Computed values

ωB97M-V//r2SCAN+rVV10 run on otherwise clean GaSb(110) surface, reaction CH3* + H* → CH4(g) (recombinative desorption) at two top atoms that face each other across a trough (Ga-CH3 and Sb-H), 1.58 nm² cell (remark: not checked against measurements) finished: reaction energy to the separated products = -0.70 eV, surface reaction energy excluding product desorption = -0.92 eV, desorption energy of the gas-phase product = 0.22 eV
r2SCAN + Kubo-Greenwood on PBEsol geometries run on Ru2Al3 in I4/mmm, randomly placed Ru atoms on Al sites, 6.0 per 100 lattice sites, or 10% of the Al sites, begun with parallel moments, atoms at rest, averaged over directions, two spin channels in parallel (remark: spin mixing could raise it; this functional tends to overestimate metals' moments) finished: residual resistivity ρ0 = 198 μΩ·cm, concentration-normalised residual resistivity of the defects = 33 μΩ cm per % of sites
harmonic transition-state theory on r2SCAN+rVV10//rev-vdW-DF2 run on surface reaction MoOCl3_ads → MoOCl2_ads + Cl_ads on Mo(110) with 8.0 × 10¹⁴ cm⁻² of preadsorbed Cl, 1.12 nm² cell (remark: the same calculation in rev-vdW-DF2 missed its lab check on clean surfaces' barriers; the layer rearranges into a higher form than its reference, and a lower one may exist; the barrier may be too high, as the path starts above the reactants' lowest state; may be too fast, as any rise to the separated fragments isn't counted) finished: log10 of the forward rate constant in s⁻¹ at 200 °C = 4.1, log10 of the forward rate constant in s⁻¹ at 300 °C = 5.7, log10 of the forward rate constant in s⁻¹ at 400 °C = 6.9
r2SCAN+rVV10 run on Si(100)-(2×1) slab fully H-capped at the dimers, one H per dimer atom, etch step Cl(g) → Cl (on its neighbour Si), with the surface's Si-Si parted (the first reaction of Cl• near the Si-Si back bond of (*Si)2(*SiH)SiCl), 1.18 nm² cell (remark: this method missed its lab check on barriers; a barrierless path may exist; another bond may react more easily; its electronic state is in doubt; semilocal DFT tends to lower or remove radicals' barriers; the etchant has already bound at the start; the path was followed in a higher electronic state; the saddle may be that of another motion) finished: barrier height measured from the initial state of the reaction path = 0.24 eV
r2SCAN with HSE06 band edges run on InAl3P4 in P-43m, Hf on Al's site, an ordered alloy (remark: a further charge may be stable; this method missed its lab check) finished: highest stable charge state = 1 e, lowest stable net charge = 0.00 e
r2SCAN+rVV10 run on adsorbed O2 on clean TaC(100), coverage 0.78 per nm², intact (remark: this method missed its lab check; at best metastable, as a reacted form is lower in r2SCAN+rVV10) finished: adsorption energy, defined as E(adsorbate/surface) − E(surface) − E(free adsorbate) = -2.97 eV
a collision-limit estimate on ωB97M(2)//PBE0-D3(BJ) run on the gas-phase reaction Ga(Me-amd)3 → Ga(Me-amd)2 + Me-amd, Me-amd: N,N'-dimethylacetamidinato (remark: not checked against measurements) finished: upper bound on log10(k∞/s⁻¹) at 200 °C = -19.4, upper bound on log10(k∞/s⁻¹) at 300 °C = -12.3, upper bound on log10(k∞/s⁻¹) at 400 °C = -7.3
r2SCAN+rVV10 run on amorphous-phase ZnSnO3, reaction Zn-O + NH3 → Zn-NH2 + H-O of one molecule with one Zn-O bond, at one 1.92 Å bond picked for a low transition state, with the attacked Zn bonded to 4 O, and the leaving O to 2 Zn and 1 Sn at angles of 123° and 125° to the bond (remark: a learned potential made the glass; other bonds change too) finished: ΔE_ZPE (free gas + empty glass → pre-reactive complex) = 0.17 eV
r2SCAN on HSE06 geometries run on ZrHfO4 in Pc, Al(Zr)–Si(Hf) complex, polar orthorhombic phase, Hf and Zr in alternate (001) planes, charge 0, spin 1/2, about C1 symmetry, nucleus: Zr with 7 O at 2.03 to 2.33 Å, 3.58 Å from the atom with the most spin (remark: a lower, rearranged state exists; the isotropic part lacks core polarization; in a test radical the isotropic part was over 25% off the all-electron value) finished: b(⁹¹Zr) (axial hf coupling, A∥ = a + 2b) = -0.26 MHz
LAK on r2SCAN geometries run on amorphous In-Ga-Zn-O (In:Ga:Zn = 3:2:1), O atom (bonded to 2 In and 1 Ga; 2.77 Å from the defect) (the higher in coupling of 2 such) at an O vacancy (charge +2; the missing O was bonded to 2 In and 1 Ga; nearest metals Ga at 2.1 Å, In at 2.4 Å, In at 2.4 Å, In at 3.5 Å and Ga at 3.7 Å) (remark: such values missed their lab check; a learned potential made the glass) finished: electric quadrupole coupling constant C_Q of the O-17 nucleus = 4.82 MHz
r2SCAN+rVV10 run on vacancy-compensated La-doped Pca2₁ HfO2, La on 6.25% of cation sites and vacancies on 1.56% of O sites, (111) film at +2% biaxial strain, one quasi-random Hf30La2O63 cell, uniform polarization reversal with the polar and spacer layers swapping roles (remark: another path to the same state is lower) finished: saddle-point volume per cation site = 35.68 Å³, computed band-gap energy (at the transition state) = 4.1 eV
r2SCAN ΔSCF on r2SCAN+rVV10 geometries run on hydroxylated α-Al2O3(0001), with 15.3 bridging OH per nm², C atom (in C3H7AlO; bonded to 3 H and C; one of 2 alike) of the adsorbed product of the step O-H* + O-AlMe(OiPr)* → (O)2Al(OiPr)* + CH4 (earlier: AlMe2(OiPr) monomer binds at O-H and loses Me as CH4), coverage 0.73 per nm² (remark: not checked against measurements; the product may have lower forms) finished: C 1s binding energy shift relative to C bonded to 3 H and C in gas-phase AlMe2(OiPr) = -1.67 eV, initial-state part of the C 1s shift (relative to C bonded to 3 H and C in gaseous AlMe2(OiPr)) = -0.94 eV, final-state shift ΔEf of the C 1s level relative to C bonded to 3 H and C in gaseous Me2Al(O-i-Pr) = -0.73 eV
DFT (PBEsol) run on Mo substituting for Si at the coincidence interface of tetragonal MoSi2(110) with Ta-terminated WC-type TaN(0001), one antisite atom per 0.71 nm², matched at 4:9 surface cells, rotated by 0.1°, TaN strained by 2.8% and 2.5% (remark: the same calculation in r2SCAN missed its lab check; an idealized interface, with no sites tried inside the TaN; the conductor would break within itself first) finished: antisite-induced change in W_sep per atom, Rice–Wang thermodynamic model, antisite on the TaN fracture surface (negative if embrittling) = 1.57 eV
optB88-vdW//rev-vdW-DF2 run on elementary step *SiBrCl → *SiCl + *Br over Sc/Si-terminated ScSi(010) (lattice parameters ordered c < a < b) (remark: not checked against measurements; a bond is so stretched that an adsorbate may be little more than its pieces) finished: surface reaction energy ΔE, each adsorbate in its own cell = -1.22 eV
HSE06 on r2SCAN geometries run on amorphous indium zinc oxide with an atomic In:Zn ratio of 5:1, O atom (bonded to 3 In; to 4 In without the defect; 3.87 Å from the defect) at interstitial H (charge +1; as a hydroxyl; nearest metals Zn at 2.4 Å, In at 2.7 Å, In at 2.8 Å, In at 3.0 Å and In at 3.5 Å) (remark: such values missed their lab check; a learned potential made the glass) finished: electric quadrupole coupling constant C_Q of the O-17 nucleus = 2.40 MHz
PBEsol ΔSCF on r2SCAN+rVV10 geometries run on (-111)-oriented monoclinic ZrO2 after surface hydroxylation (4.5 × 10¹⁴ OH/cm² in bridging sites), surface Zr atom (bonded to 6 O, and to N of the adsorbate; 1.5 Å below the adsorbate-free surface's top heavy atom) beside intact adsorbed trisilylamine, coverage 0.75 per nm² (remark: its lab check passed, but had no case like this; less sure for a transition metal in a compound) finished: binding energy offset of the zirconium 3d5/2 photoemission peak from the substrate's own peak = -0.01 eV
harmonic transition-state theory on r2SCAN+rVV10//rev-vdW-DF2 run on reaction Ir(EtCp)(chd)* → Ir(cyclo[CH2CHCHCHCHCH])(EtCp)* + H* on Ir(111) precovered with 5.6 NH per nm², 1.61 nm² cell, chd: 1,3-cyclohexadiene (remark: the same calculation in rev-vdW-DF2 missed its lab check on clean surfaces' barriers; the layer rearranges into a lower form than its reference; counts from the reactant's rearranged layer; the search may have missed a lower arrangement of the layer; may be too fast, as any rise to the separated fragments isn't counted) finished: log10 of the forward rate constant in s⁻¹ at 200 °C = 2.3, log10 of the forward rate constant in s⁻¹ at 300 °C = 4.2, log10 of the forward rate constant in s⁻¹ at 400 °C = 5.5
PBEsol at r2SCAN's lattice run on c-BN, H(i)–H(i) complex, charge 0, C3v symmetry, local vibrational mode: the 2nd highest of 3, mainly a stretch of B-H finished: ν_harm = 3124 cm-1
r2SCAN+rVV10//rev-vdW-DF2 run on dissociation of adsorbed CH3CH(CH3)OH into adsorbed CH3CH(CH2)OH and H on Rh(111) at an EtCp precoverage of 1.9 nm⁻², 1.57 nm² cell (remark: the same calculation in rev-vdW-DF2 missed its lab check on clean surfaces' barriers; the slab's lower magnetic state isn't used) finished: reaction barrier measured from the adsorbed reactant = 0.75 eV
hybrid DFT (HSE06) run on HfO2 in Pca21, C on O's site next to Ti on Hf's site, charge -1, spin 1/2, on the O site with 3 Hf at a mean 2.10 Å, about C1 symmetry, nucleus: Hf with 6 O at 2.03 to 2.29 Å and 1 C at 2.25 Å, 2.25 Å from the atom with the most spin (remark: this charge is never the stable one; the electron may be partly the host's own) finished: Voronoi atomic spin population ρ = 0.009 electrons, d contribution to the site's PAW-sphere spin magnetisation = 0.005 electrons
HISS run on O vacancy carrying 2 added H near the interface of an Al2O3 layer on Ga-terminated GaAs(001), 0.1 Å into the amorphous Al2O3 from interface 1, the upper cation-terminated (001) face of GaAs against Al2O3 (remark: one site in one model; includes a wider rearrangement of the stack; a lower structure may be missing; not checked against measurements) finished: energy change upon passivation, with atoms supplied by or released as H2 molecules and the Fermi energy at the center of the GaAs bandgap (negative when exothermic) = 0.81 eV
hybrid DFT (HSE06) run on hexagonal La2O3 in P-3m1, Y on La's site next to Zr on La's site, charge 0, spin 1/2, about Cs symmetry, nucleus: Zr with 5 O at 2.06 to 2.13 Å, part of the defect and with the most spin (remark: this charge is never the stable one; the isotropic part is numerically unsure by about 3 MHz; the isotropic part lacks core polarization) finished: A(⁹¹Zr) principal value (smallest in magnitude) = 6.84 MHz, intermediate-magnitude principal value of the ⁹¹Zr hyperfine tensor = 7.21 MHz, A(⁹¹Zr) principal value (largest in magnitude) = -14.3 MHz
ωB97X-D3(BJ) run on the gas-phase ligand exchange InHF2 + SiH4 → InH2F + SiH3F finished: length of the newly formed In–H bond in the first product = 1.70 Å, first-product Mayer bond order for the newly created In–H bond = 0.95, first product's Hirshfeld charge on indium = 0.63 e, length of the new silicon–fluorine bond in the second reaction product = 1.61 Å, Mayer bond order of the new Si-F bond in the second product = 1.06, q_Hirshfeld(Si) in product 2 = 0.43 e
DFT (PBEsol) run on HfO2 in the orthorhombic Pbcn structure with 6.25% Ti substitution on the cation sublattice, clamped to the polar phase's (001) plane at 0% biaxial strain, in its own lowest orientation, one quasi-random Hf30Ti2O64 cell (remark: not checked against measurements) finished: shortest pseudocubic lattice parameter = 4.999 Å, middle pseudocubic lattice parameter = 5.219 Å, long-axis lattice parameter of the pseudocubic cell = 5.600 Å
r2SCAN-D4//ωB97X-D3(BJ) run on gas-phase dissociative electron attachment e⁻ + CoCp(CO)(py) → Co(CO)(py)⁻ + Cp, py: pyridine (remark: not checked against measurements; a ground state's spin is unsure) finished: thermochemical threshold at 0 K = 1.76 eV
DFT (r2SCAN) run on polar orthorhombic (Pca21) ZrO2 with Y on 6.25% of the cation sites and H on 3.12% of the anion sites, stress-free, one quasi-random Zr30Y2O62H2 cell, single domain, axis 1 the long one and 3 along the polarization as counted from fluorite (remark: not checked against measurements) finished: elastic stiffness coefficient c11 (Voigt notation) = 340 GPa, elastic stiffness coefficient c22 (Voigt notation) = 375 GPa, elastic stiffness coefficient c33 (Voigt notation) = 371 GPa, elastic stiffness coefficient c23 (Voigt notation) = 124 GPa, elastic stiffness coefficient c13 (Voigt notation) = 101 GPa, elastic stiffness coefficient c12 (Voigt notation) = 132 GPa
rev-vdW-DF2 on r2SCAN+rVV10 geometries run on amorphous-phase GeS2, reaction S-S + H2 → S-H + H-S of one molecule with one S-S bond, lowest found in a search over such bonds (remark: barely checked against measurements; a learned potential made the glass; probably about 0.2 eV too low, to judge by coupled cluster on molecules) finished: transition-state energy relative to the gas-phase molecule and pristine glass = 1.90 eV
binary-encounter-Bethe (BEB) theory on Hartree-Fock orbitals with an ωB97M-V threshold run on gaseous PO, name: phosphorus monoxide (remark: this method missed its lab check) finished: maximum total ionisation cross section by electron impact = 4.50 Å²
ωB97X-D3(BJ) run on gas-phase abstraction Rh(MeCp)(chd) + Cl → Rh(cyclo[CH2CHCHCHCHCH])(MeCp) + HCl, chd: 1,3-cyclohexadiene finished: activation entropy at 298 K and 1 bar relative to the separated reactants on the doublet surface = -126.4 J/(mol K), change in zero-point energy on going from the free reactants to the doublet transition state = -14.4 kJ/mol
PBEsol on r2SCAN geometries run on an extra In atom in amorphous Ti35Al15N50, relaxed from the largest voids, mean over sites (remark: the same calculation in r2SCAN missed its lab check; a learned potential made the glass; other atoms move most in some hops; single hops understate the barrier to diffusion) finished: single-hop diffusion barrier, easiest hop = 1.31 eV, E_sol at the saddle point of the easiest hop, referenced to bulk In = 3.31 eV
rev-vdW-DF2 run on the reaction Ru(dmbd)(CO)3* → Ru(dmbd)(CO)2* + CO* on Al-terminated RuAl(100) precovered with 1.9 CH3CH(CH2)CH3 per nm², 1.61 nm² cell, dmbd: 2,3-dimethylbutadiene (remark: this method missed its lab check on clean surfaces' barriers; the saddle has no imaginary mode on a rigid slab) finished: reaction barrier measured from the adsorbed reactant = 0.57 eV, change in apparent activation energy relative to the clean surface, both measured from the gas phase = -0.32 eV
DFT (r2SCAN) run on Ti in P63/mmc, free-standing 2.9 nm thick (10-11) film, 26 atomic layers, both faces Ti-terminated and cut 0.37 Å above the next layer (remark: this method missed its lab check on elements' work functions; magnetic here, unlike the bulk, perhaps spuriously) finished: work function Φ = 4.00 eV